Calculated properties

Formula & Symmetry & System & Theory & Remark & Result \\
\hline
Se3Te5Ti3W & P3m1 & - & HSE06 & - & electronic density of states near the Fermi level (within about 0.4 eV) 0.150 states/eV per atom \\
Fe9O10 & P-1 & - & vdW-DF-C09 & not the ground state & electronic density of states near the Fermi level (within about 0.4 eV) 0.692 states/eV per atom; spin polarization near the Fermi level -52.50 %; maximum local spin moment 3.763 μ_B \\
Ba6Bi3N2 & I4/mmm & ε_[110] = +2%, uniaxial & HSE06 & doubtful: it relaxed to a cell whose proportions differ from the given one's by over 8% & electronic density of states near the Fermi level (within about 0.4 eV) 0.537 states/eV per atom; ΔE vs. the undeformed cell 1.636 meV atom⁻¹; uniaxial normal stress (compression negative) 0.793 GPa \\
HfInZr6 & Amm2 & ε_[001] = -0.8%, uniaxial & HSE06 & - & electronic density of states near the Fermi level (within about 0.4 eV) 0.930 states/eV per atom; ΔE vs. the undeformed cell 0.495 meV atom⁻¹; uniaxial normal stress (compression negative) -0.990 GPa \\
W2Ni2AgAu & Imma & - & r2SCAN & - & electronic density of states near the Fermi level (within about 0.4 eV) 0.490 states/eV per atom \\
O4ScW & I41/a & - & r2SCAN & doubtful: the average over energy may be far from the value at the Fermi level itself, and can even change the other way & electronic density of states near the Fermi level (within about 0.4 eV) 0.487 states/eV per atom \\
La4Zn3 & R-3 & - & PBEsol & - & electronic density of states near the Fermi level (within about 0.4 eV) 1.103 states/eV per atom; modulus of rigidity (Hill average) 16.09 GPa; modulus of elasticity (Hill average) 43.28 GPa; C11 71.90 GPa; C12 34.82 GPa; C13 31.18 GPa \\
As2IrMnSr & F222 & ε_[001] = -1.6%, uniaxial & optPBE-vdW & - & electronic density of states near the Fermi level (within about 0.4 eV) 0.546 states/eV per atom; maximum local spin moment 2.670 μ_B; ΔE vs. the undeformed cell 0.747 meV atom⁻¹; uniaxial normal stress (compression negative) -0.630 GPa \\